We ran PBE0-D3(BJ)/SMD//B3LYP-D4 on the acid hydrolysis reaction of Si(OH)₃-OZr(OH)₃ with H₃O⁺ (aqueous Si–O cleavage, Zr silicate cluster model) (3 additional explicit water molecules, 1 M etchant, associative mechanism) (remark: this method missed its lab check; the change with temperature is unreliable; the metal has fewer neighbors than in many solids, so may react far more easily than its film; the metal may hold too few waters; forms with a further bridge, which can be much lower, were left out) and found that its per-bond log10 TST rate (rate in s⁻¹) for 1 M etchant at T = 80 °C is 1.1 and its per-bond log10 TST rate (rate in s⁻¹) for 1 M etchant at T = 160 °C is 3.1.
We ran ωB97M-V/C-PCM//B3LYP-D4 on the breaking of the silicon–silicon bond in SiH₃-SiH₃ (a molecular model of silicon) by the HF₂⁻ ion in water (3 additional explicit water molecules, 1 M etchant, associative mechanism) (remark: this method missed its lab check; the change with temperature is unreliable) and found that its per-bond log10 TST rate (rate in s⁻¹) for 1 M etchant at T = 80 °C is -2.2.